DFT results

yttrium nickel phosphide (YNiP) (P-6m2, hexagonal) by DFT (r2SCAN) → N_4d(EF) of Y in states/(eV·Y atom) 0.59, N_3d(EF) of Ni in states/(eV·Ni atom) 0.40, N_3p(EF) of P in states/(eV·P atom) 0.19
Pd-Pt-Zn compound Pd6PtZn2 (P4_2/mnm, tetragonal) by DFT (r2SCAN) → N_4d(EF) of Pd in states/(eV·Pd atom) 1.00, N_5d(EF) of Pt in states/(eV·Pt atom) 1.28, N_3d(EF) of Zn in states/(eV·Zn atom) 0.007
thallium chromium chloride (Tl3Cr2Cl7) (I4/mmm, tetragonal) by r²SCAN+U+rVV10 → N_6s(EF) of Tl in states/(eV·Tl atom) 0.003, N_6p(EF) of Tl in states/(eV·Tl atom) 0.008, N_3d(EF) of Cr in states/(eV·Cr atom) 0.68, N_3p(EF) of Cl in states/(eV·Cl atom) 0.053
Ba-Sr-Mg compound Ba3SrMg (Pm-3m, cubic) by DFT (r2SCAN) → N_5d(EF) of Ba in states/(eV·Ba atom) 1.00, N_4d(EF) of Sr in states/(eV·Sr atom) 0.71
Sr2CaAu4Al3 (P-4m2) by DFT (r2SCAN) → N_4d(EF) of Sr in states/(eV·Sr atom) 0.60, N_3d(EF) of Ca in states/(eV·Ca atom) 0.47, N_5d(EF) of Au in states/(eV·Au atom) 0.088, N_3p(EF) of Al in states/(eV·Al atom) 0.72
calcium rhodium palladium arsenide (Ca2Rh4PdAs3) (P-4m2, tetragonal) by DFT (r2SCAN) → N_3d(EF) of Ca in states/(eV·Ca atom) 0.34, N_4d(EF) of Rh in states/(eV·Rh atom) 0.76, N_4d(EF) of Pd in states/(eV·Pd atom) 0.93, N_4s(EF) of As in states/(eV·As atom) 0.040, N_4p(EF) of As in states/(eV·As atom) 0.52
Ca-Mg-Ga compound CaMg8Ga4 (I4/mmm, tetragonal) by DFT (r2SCAN) → N_3d(EF) of Ca in states/(eV·Ca atom) 0.46, N_4s(EF) of Ga in states/(eV·Ga atom) 0.095, N_4p(EF) of Ga in states/(eV·Ga atom) 0.40
Ta2Nb3B6 (Cmmm) by DFT (r2SCAN) → N_5d(EF) of Ta in states/(eV·Ta atom) 0.38, N_4d(EF) of Nb in states/(eV·Nb atom) 0.53, N_2p(EF) of B in states/(eV·B atom) 0.063